An In atom (bonded to 5 O at 2.10 to 2.26 Å) in low-density a-InGaZnO$_4$ (ρ = 4.75 g/cm³) (defect-free, quenched sample 1) was studied in LAK on r²SCAN geometries (remark: such values missed their lab check, which had only other elements; a learned potential made the glass), where its ¹¹⁵In NQCC (C_Q) equals 242 MHz.